r2SCAN predicts that c-boron arsenide ((111)-plane biaxial strain: +1.2%) has a harmonic mean of the directional hole effective masses of 0.219 m0, a strain-induced change in total energy of 4.470 meV atom⁻¹ and an average in-plane stress (tensile positive) of 4.327 GPa.
PBE gives Al3NP2 (Imm2) a harmonic mean of the directional hole effective masses of 0.508 m0.